Calculated properties

Formula  Space group  Functional  Formation enthalpy [eV per atom]
tetragonal BiCuBaAs  No. 129  r2SCAN+rVV10  -0.67
CsRbGeOSe2  P-1  r2SCAN+rVV10  -1.39
triclinic C₂₄H₃₄N₂O₂Si₂  No. 2  r2SCAN+rVV10  -0.19
YPt2Al2  P4/nmm  DFT-r2SCAN  -1.21
TiNb2Ge2  P4/mbm  DFT-r2SCAN  -0.61
Fr2K4Zn2O5  C2/m  DFT-r2SCAN  -1.40
orthorhombic Rh₂VTi  No. 38  DFT-r2SCAN  -0.64
triclinic NaBrO₂·3H₂O  No. 2  r2SCAN+rVV10  -0.96